dissociation of adsorbed CH2CHNH2 into adsorbed CHCHNH2 and H on the Al/Ni-terminated NiAl(110) surface by harmonic transition-state theory on RPBE//rev-vdW-DF2 → log10 of the forward rate constant in s⁻¹ (200 °C) 4.2, log10 of the forward rate constant in s⁻¹ (300 °C) 5.6, log10 of the forward rate constant in s⁻¹ (400 °C) 6.6, log10 of the backward rate constant in s⁻¹ (300 °C, per site at unit coverages) 7.2, log10 of the reaction probability per collision from the gas (300 °C) -13.2
surface reaction Ru(CH3C(CH)CHC(CH2)CH3)_ads → Ru_ads + CH3C(CH)CHC(CH2)CH3_ads on Ru(10-15) by harmonic transition-state theory on r2SCAN+rVV10//rev-vdW-DF2 (remark: the same calculation in rev-vdW-DF2 missed its lab check on barriers; the barrier may be far too high, as the path may not begin at the reactant's lowest pose) → log10 of the forward rate constant in s⁻¹ (200 °C) -2.6, log10 of the forward rate constant in s⁻¹ (300 °C) 0.2, log10 of the forward rate constant in s⁻¹ (400 °C) 2.2, log10 of the backward rate constant in s⁻¹ (300 °C, per site at unit coverages) 4.4
SiH3SiH2SiH2* dissociation to SiH2SiH2* + SiH3* on Mo3Si(110)-Si by harmonic transition-state theory on RPBE//rev-vdW-DF2 (remark: an adsorbate has partly split) → log10 of the forward rate constant in s⁻¹ (200 °C) 9.6, log10 of the forward rate constant in s⁻¹ (300 °C) 10.2, log10 of the forward rate constant in s⁻¹ (400 °C) 10.5
dissociation of adsorbed CH2OH into adsorbed CHOH and H on the Al/Rh-terminated RhAl(110) surface by harmonic transition-state theory on r2SCAN+rVV10//rev-vdW-DF2 (remark: the same calculation in rev-vdW-DF2 missed its lab check on barriers) → log10 of the forward rate constant in s⁻¹ (200 °C) 7.3, log10 of the forward rate constant in s⁻¹ (300 °C) 8.3, log10 of the forward rate constant in s⁻¹ (400 °C) 8.9, log10 of the backward rate constant in s⁻¹ (300 °C, per site at unit coverages) 7.8
the reaction CH3* → CH2* + H* on Al-terminated RuAl(100) by harmonic transition-state theory on RPBE//rev-vdW-DF2 → log10 of the forward rate constant in s⁻¹ (200 °C) -8.6, log10 of the forward rate constant in s⁻¹ (300 °C) -5.1, log10 of the forward rate constant in s⁻¹ (400 °C) -2.5, log10 of the backward rate constant in s⁻¹ (300 °C, per site at unit coverages) 2.3
CH3C(CH3)OH* dissociation to CH3C(CH2)OH* + H* at the (110) surface of molybdenum by harmonic transition-state theory on RPBE//rev-vdW-DF2 → log10 of the forward rate constant in s⁻¹ (200 °C) 10.2, log10 of the forward rate constant in s⁻¹ (300 °C) 10.7, log10 of the forward rate constant in s⁻¹ (400 °C) 11.1, log10 of the backward rate constant in s⁻¹ (300 °C, per site at unit coverages) 3.2
reaction TiI4* + SiCl3* → TiI3* + SiCl3I* on Si-terminated C49-TiSi2(021) (axes a < c < b) by harmonic transition-state theory on r2SCAN+rVV10//rev-vdW-DF2 (remark: the same calculation in rev-vdW-DF2 missed its lab check on barriers; the surface itself rearranges; close to its periodic image, so may depend on the cell's size; further bonds break past the saddle) → log10 of the forward rate constant in s⁻¹ (200 °C, per site at unit coverages) 1.0, log10 of the forward rate constant in s⁻¹ (300 °C, per site at unit coverages) 3.1, log10 of the forward rate constant in s⁻¹ (400 °C, per site at unit coverages) 4.5
Co(CH2CHCH)(a) → Co(a) + CH2CHCH(a) on the (100) face of CoSi exposing both Co and Si by harmonic transition-state theory on optB88-vdW//rev-vdW-DF2 (remark: the same calculation in rev-vdW-DF2 missed its lab check on barriers) → log10 of the forward rate constant in s⁻¹ (200 °C) -1.7, log10 of the forward rate constant in s⁻¹ (300 °C) 0.8, log10 of the forward rate constant in s⁻¹ (400 °C) 2.6, log10 of the backward rate constant in s⁻¹ (300 °C, per site at unit coverages) 5.8
the reaction (CH3)3CN* + O* → CH3C(CH2)(CH3)N* + OH* on W(110) by harmonic transition-state theory on rev-vdW-DF2 (remark: this method missed its lab check on barriers) → log10 of the forward rate constant in s⁻¹ (200 °C, per site at unit coverages) -3.7, log10 of the forward rate constant in s⁻¹ (300 °C, per site at unit coverages) -0.9, log10 of the forward rate constant in s⁻¹ (400 °C, per site at unit coverages) 1.0, log10 of the backward rate constant in s⁻¹ (300 °C, per site at unit coverages) 7.8
dissociation of adsorbed IrF4 into adsorbed IrF3 and F on the Al/Ir-terminated IrAl(110) surface by harmonic transition-state theory on r2SCAN+rVV10//rev-vdW-DF2 (remark: the same calculation in rev-vdW-DF2 missed its lab check on barriers; the saddle has no imaginary mode on a rigid slab; further bonds break past the saddle) → log10 of the forward rate constant in s⁻¹ (200 °C) 6.7, log10 of the forward rate constant in s⁻¹ (300 °C) 8.0, log10 of the forward rate constant in s⁻¹ (400 °C) 9.0, log10 of the backward rate constant in s⁻¹ (300 °C, per site at unit coverages) 5.6
elementary step Mo(NH2)F* + H* → Mo(NH2)* + HF* on β-Mo2N(001) with mixed Mo/N termination by harmonic transition-state theory on rev-vdW-DF2 (remark: this method missed its lab check on barriers; the saddle is only one stage's, and another may be higher; DFT didn't follow the whole path) → log10 of the forward rate constant in s⁻¹ (200 °C, per site at unit coverages) -11.3, log10 of the forward rate constant in s⁻¹ (300 °C, per site at unit coverages) -6.9, log10 of the forward rate constant in s⁻¹ (400 °C, per site at unit coverages) -3.7, log10 of the backward rate constant in s⁻¹ (300 °C, per site at unit coverages) 12.2
CH3OH* ⟶ CH3O* + H* at the Si-terminated (011) facet of RhSi (MnP structure type, lattice constants b < a < c) by harmonic transition-state theory on rev-vdW-DF2 (remark: this method missed its lab check on barriers) → log10 of the forward rate constant in s⁻¹ (200 °C) 11.3, log10 of the forward rate constant in s⁻¹ (300 °C) 11.5, log10 of the forward rate constant in s⁻¹ (400 °C) 11.7, log10 of the backward rate constant in s⁻¹ (300 °C, per site at unit coverages) 4.1, log10 of the reaction probability per collision from the gas (300 °C) 0.0
the reaction Al(N(CH3)2)2Br* → Al(N(CH3)2)2* + Br* on Al/Sc-terminated Al3Sc(111) by harmonic transition-state theory on optB88-vdW//rev-vdW-DF2 (remark: the same calculation in rev-vdW-DF2 missed its lab check on barriers) → log10 of the forward rate constant in s⁻¹ (200 °C) 11.1, log10 of the forward rate constant in s⁻¹ (300 °C) 11.6, log10 of the forward rate constant in s⁻¹ (400 °C) 12.0, log10 of the backward rate constant in s⁻¹ (300 °C, per site at unit coverages) 9.5, log10 of the reaction probability per collision from the gas (300 °C) 0.0
the reaction cyclo[CH(SiCl2)CHCHCHCH]* → cyclo[CH(SiCl)CHCHCHCH]* + Cl* on Si-terminated tetragonal MoSi2(112) by harmonic transition-state theory on RPBE//rev-vdW-DF2 (remark: the surface itself rearranges) → log10 of the forward rate constant in s⁻¹ (200 °C) 3.7, log10 of the forward rate constant in s⁻¹ (300 °C) 5.3, log10 of the forward rate constant in s⁻¹ (400 °C) 6.4, log10 of the backward rate constant in s⁻¹ (300 °C, per site at unit coverages) 2.8
HBr(a) → Br(a) + H(a) dissociation step on the Al-terminated Al3Ti(110) facet by harmonic transition-state theory on r2SCAN+rVV10//rev-vdW-DF2 (remark: the same calculation in rev-vdW-DF2 missed its lab check on barriers) → log10 of the forward rate constant in s⁻¹ (200 °C) 11.9, log10 of the forward rate constant in s⁻¹ (300 °C) 12.0, log10 of the forward rate constant in s⁻¹ (400 °C) 12.0, log10 of the backward rate constant in s⁻¹ (300 °C, per site at unit coverages) -0.2, log10 of the reaction probability per collision from the gas (300 °C) -0.4
elementary step cyclo[C(CH2CH3)CH2CH2CH2CH2]* ⟶ cyclo[C(CH2CH3)CH2CH2CH2CH]* + H* on the Ru/Si-terminated (110) facet of RuSi in the CsCl structure by harmonic transition-state theory on RPBE//rev-vdW-DF2 → log10 of the forward rate constant in s⁻¹ (200 °C) 13.0, log10 of the forward rate constant in s⁻¹ (300 °C) 13.1, log10 of the forward rate constant in s⁻¹ (400 °C) 13.1, log10 of the backward rate constant in s⁻¹ (300 °C, per site at unit coverages) 12.2
the reaction Ti(N(CH3)2)3(Cp)* + H* → Ti(N(CH3)2)3* + CpH* on Al-terminated γ-TiAl(110) by harmonic transition-state theory on rev-vdW-DF2 (remark: this method missed its lab check on barriers; the program warned about an electronic state; only an estimate, as no saddle converged) → log10 of the forward rate constant in s⁻¹ (200 °C, per site at unit coverages) -5.5, log10 of the forward rate constant in s⁻¹ (300 °C, per site at unit coverages) -2.2, log10 of the forward rate constant in s⁻¹ (400 °C, per site at unit coverages) 0.1, log10 of the backward rate constant in s⁻¹ (300 °C, per site at unit coverages) -5.2
CH2CCHC* dissociation into CH2CCC* + H* on ScSi(010) (Sc/Si termination, c < a < b setting) by harmonic transition-state theory on optB88-vdW//rev-vdW-DF2 (remark: the same calculation in rev-vdW-DF2 missed its lab check on barriers) → log10 of the forward rate constant in s⁻¹ (200 °C) 2.3, log10 of the forward rate constant in s⁻¹ (300 °C) 4.2, log10 of the forward rate constant in s⁻¹ (400 °C) 5.5, log10 of the backward rate constant in s⁻¹ (300 °C, per site at unit coverages) 4.6
dissociation of adsorbed SiHF2 into adsorbed SiHF and F on Ni/Si-terminated NiSi(010) (b < a < c setting) by harmonic transition-state theory on r2SCAN+rVV10//rev-vdW-DF2 (remark: the same calculation in rev-vdW-DF2 missed its lab check on barriers) → log10 of the forward rate constant in s⁻¹ (200 °C) 11.3, log10 of the forward rate constant in s⁻¹ (300 °C) 11.5, log10 of the forward rate constant in s⁻¹ (400 °C) 11.7, log10 of the backward rate constant in s⁻¹ (300 °C, per site at unit coverages) 5.6
CH3C(CH3)OH* dissociation to CH3C(CH3)O* + H* at the (0001) surface of cobalt by harmonic transition-state theory on optB88-vdW//rev-vdW-DF2 (remark: the same calculation in rev-vdW-DF2 missed its lab check on barriers) → log10 of the forward rate constant in s⁻¹ (200 °C) 7.2, log10 of the forward rate constant in s⁻¹ (300 °C) 8.2, log10 of the forward rate constant in s⁻¹ (400 °C) 9.0, log10 of the backward rate constant in s⁻¹ (300 °C, per site at unit coverages) 0.6
reaction TaF5* + AlH2* → TaF4* + AlH2F* on the Al-terminated Al3Ta(110) surface by harmonic transition-state theory on rev-vdW-DF2 (remark: this method missed its lab check on barriers) → log10 of the forward rate constant in s⁻¹ (200 °C, per site at unit coverages) 12.1, log10 of the forward rate constant in s⁻¹ (300 °C, per site at unit coverages) 12.2, log10 of the forward rate constant in s⁻¹ (400 °C, per site at unit coverages) 12.3, log10 of the backward rate constant in s⁻¹ (300 °C, per site at unit coverages) 5.0
decomposition of adsorbed CH2C(O)CHCCHC to adsorbed CCHCCHCO and adsorbed CH2 on the Rh(111) surface by harmonic transition-state theory on optB88-vdW//rev-vdW-DF2 (remark: the same calculation in rev-vdW-DF2 missed its lab check on barriers) → log10 of the forward rate constant in s⁻¹ (200 °C) 2.0, log10 of the forward rate constant in s⁻¹ (300 °C) 4.0, log10 of the forward rate constant in s⁻¹ (400 °C) 5.5, log10 of the backward rate constant in s⁻¹ (300 °C, per site at unit coverages) 5.3
the reaction Al(CH3)3* → Al(CH3)2* + CH3* on Al-terminated θ-CuAl2(001) precovered with 2.2 hfac per nm², 1.83 nm² cell, hfac: hexafluoroacetylacetonate by harmonic transition-state theory on optB88-vdW//rev-vdW-DF2 (remark: the same calculation in rev-vdW-DF2 missed its lab check on clean surfaces' barriers; the layer rearranges into a lower form than its reference; the surface itself rearranges; counts from the reactant's rearranged layer; the search may have missed a lower arrangement of the layer; may be too fast, as any rise to the separated fragments isn't counted) → log10 of the forward rate constant in s⁻¹ (200 °C) 4.5, log10 of the forward rate constant in s⁻¹ (300 °C) 5.5, log10 of the forward rate constant in s⁻¹ (400 °C) 6.2
formation of dmap* and BH* from BHOCH(CH2N(CH3)2)(CH3)* on the (111) surface of copper, dmap: 1-dimethylamino-2-propoxide by harmonic transition-state theory on optB88-vdW//rev-vdW-DF2 (remark: the same calculation in rev-vdW-DF2 missed its lab check on barriers) → log10 of the forward rate constant in s⁻¹ (200 °C) -2.8, log10 of the forward rate constant in s⁻¹ (300 °C) -0.1, log10 of the forward rate constant in s⁻¹ (400 °C) 1.9, log10 of the backward rate constant in s⁻¹ (300 °C, per site at unit coverages) 9.1